Calculations on the initial uptake of (cyclopentadienyl)trimethoxohafnium after the inhibitor bis(dimethylamino)dimethylsilane (100 Pa; a full layer wherever it stays) on W(110) (bare) against a-Si₃N₄ terminated by NH₂ at 4.3 per nm² and NH at 4.3 per nm² (precursor at 10 Pa) with transition-state theory on optB88-vdW//r²SCAN+rVV10 (no better than guessing on published processes) (remark: r2SCAN+rVV10 missed its lab check on sticking probabilities; first steps on ideal surfaces, not a film's selectivity; one patch of a glass that a learned potential made; the slab has a lower form; this approach missed its lab check on selectivity; uptake on W(110) is rough) yield a log10 of the ratio of the uptake rate on W(110) to that on Si₃N₄ at 150 °C of -14.4, a log10 of the ratio of the uptake rate on W(110) to that on Si₃N₄ at 250 °C of -12.6 and a log10 of the ratio of the uptake rate on W(110) to that on Si₃N₄ at 350 °C of -11.1.

Calculations on adsorbed atomic O on bare (100) face of MgO (coverage 0.71 per nm²) with r²SCAN on r²SCAN+rVV10 geometries yield a ΔE_vac relative to the adsorbate-free surface of 0.25 eV.

Calculations on B on Zr's site in HfZrO4 (P21) (an ordered alloy) with DFT-HSE06 yield a nearest-neighbor B-O distance (charge state +3) of 1.45 Å, a B dopant offset from the lattice site at q = +3 of 0.90 Å, a nearest-neighbor B-O distance (charge state +2) of 1.43 Å, a B dopant offset from the lattice site at q = +2 of 1.11 Å, a nearest-neighbor B-O distance (charge state -1) of 1.37 Å and a B dopant offset from the lattice site at q = -1 of 1.26 Å.

With RPBE, we obtain for vacancy-mediated vanadium diffusion on the rhodium sublattice in Rh (rhodium metal) (path: the lowest for long-range travel) (remark: a rival form or path lies close; the same calculation in PBEsol missed its lab check) a ΔVm (> 0 if the migration barrier rises under compression) of 3.0 Å³, a rate of change of the diffusion barrier with equibiaxial tensile strain in the (111) plane, lowest value over orientations of -92 meV/%, a dE_m/dε for in-plane biaxial strain, (111) plane (ε > 0 in tension, max. over orientations) of -33 meV/%, a minimum strain derivative of the migration barrier over orientations, uniaxial stress along [100] (tensile strain positive) of -91 meV/% and a (∂Em/∂ε)_max over orientations, uniaxial stress along [100], tension positive of 19 meV/%.

With transition-state theory on optB88-vdW//r²SCAN+rVV10, we obtain for the reaction Hf(NMe2)4 → C8H23HfN4* + H* (by C-H scission, on the surface's metal atoms; Hf(NMe2)4 = tetrakis(dimethylamido)hafnium) at a full inhibitor layer of butanal (bound by butanal → C4H7O* + ½ H2; 5.6 per nm²), less one molecule per cell, on bare (100) face of TiN (1.78 nm² cell, gas at 10 Pa) (remark: not checked against measurements; a higher saddle may lie on the way; an unconfirmed saddle; with estimated vibrations) an Arrhenius activation energy of the surface reaction starting from the adsorbed state at 250 °C of 2.32 eV, a log k (base 10, k in s⁻¹) for the surface reaction from the adsorbed state at 250 °C of -14.6, a log kb (base 10, backward reaction, s⁻¹) at 250 °C of 12.8 and a log10 of the reactive sticking probability at 250 °C of -24.9.

Calculations on trimethylamine adsorbed on amorphous HfO₂ surface with an OH density of 6.7 nm⁻² (1.19 nm² cell) with ωB97M-V//r²SCAN+rVV10 (remark: not checked against measurements; one patch of a glass that a learned potential made) yield an E_ads of the molecule (negative = bound) of -1.31 eV.

With DFT-HSE06, we obtain for an aluminum substitutional on gallium next to a nitrogen substitutional on oxygen in InGaZnO₄ (IGZO) (P2/m) (Ga and Zn ordered in rows, charge +2, spin 1/2, on the O site with 2 Ga and 2 Zn at a mean 1.99 Å, about Cs symmetry, nucleus: Al with 4 O at 1.76 to 2.04 Å and 1 N at 1.85 Å, part of the defect, 1.85 Å from the atom with the most spin) a ∫(ρ↑ − ρ↓) dV over the atom's Voronoi cell of 0.001 electrons, an integrated s spin density inside the atomic PAW sphere of -0.002 electrons and a p contribution to the site's PAW-sphere spin magnetisation of -0.002 electrons.

With r²SCAN+rVV10, we obtain for the reaction Si-N + HCl → Si-Cl + H-N of one molecule with one Si-N bond in a-SiOCN containing 11 at.% H (Si₄₀O₄₀N₁₈C₁₀H₁₄ cell) (at one 1.72 Å bond picked for a low transition state, with the attacked Si bonded to 1 O and 3 N, and the leaving N to 1 H and 2 Si at angles of 116° and 116° to the bond, in the product) (remark: the glass is a bond-switching model; the attacked bond doesn't fully break) an interatomic distance from the attacked Si center to the leaving-group N of 1.90 Å, a distance between the attacked Si and the Cl of the molecule of 2.34 Å, a distance between the Cl of the molecule and the transferred H of 2.35 Å and a r(leaving N···transferred H) of 1.03 Å.

With DFT-r2SCAN, we obtain for O_i in a-In-Ga-O (In:Ga = 3:1) (at a site where it rests at charge 0 as a peroxide ion, with O bonded to In at 2.11 Å, In at 2.13 Å, and O bonded to In at 2.12 Å, Ga at 2.14 Å) (remark: a learned potential made the glass; not checked against measurements, and a related check on crystals missed; a single hole may be bound too weakly; one site in one model; includes a lasting rearrangement of the glass) a (0/−) acceptor level below the conduction band of 0.49 eV and a (0/−) acceptor level above the valence band of 0.80 eV.

Calculations on a Ga atom (neighbours O at 1.83, 1.84, 1.85 and 1.91 Å; H at 1.94 Å; nearest metal Zn at 2.90 Å; 1.94 Å from the defect) at interstitial H (charge 0; as H on metal; nearest metals Zn at 1.9 Å, Ga at 1.9 Å, Ga at 2.2 Å, Ga at 2.9 Å and Zn at 2.9 Å) in amorphous Ga-Zn oxide (Ga:Zn = 5:1) with DFT-r2SCAN (remark: a learned potential made the glass; this method's Ga and In couplings were 30 to 70% too small in two measured radicals; the isotropic part lacks core polarization; this form is never the stable one in HSE06) yield a ⁶⁹Ga isotropic HFC constant of -77.3 MHz, a smallest-magnitude principal value of the ⁶⁹Ga hyperfine tensor of -60.0 MHz, a ⁶⁹Ga HFC tensor principal value of intermediate magnitude of -84.0 MHz and a ⁶⁹Ga hyperfine coupling Azz (largest-magnitude principal value) of -87.8 MHz.

Calculations on the gas-phase dissociative ionization e⁻ + AsOCl2 → AsOCl⁺ + Cl + 2 e⁻ with ωB97M-V//ωB97X-D3(BJ) (remark: not checked against measurements) yield a thermochemical threshold at 0 K of 11.91 eV.

Calculations on the rupture of the Ge–H bond in Ge(GeH₃)F₂-H (a cluster representing germanium) on reaction with HF₂⁻ in aqueous medium (3 further explicit waters, etchant at 1 mol/L, associative path) with PBE0-D3(BJ)/SMD//B3LYP-D4 (remark: this method missed its lab check; the change with temperature is unreliable; ωB97M-V's barriers for Ge and SiGe are far above those from measured etch rates) yield a common logarithm of the transition-state theory (TST) rate per bond per second in 1 molar etchant at 80 °C of -4.4.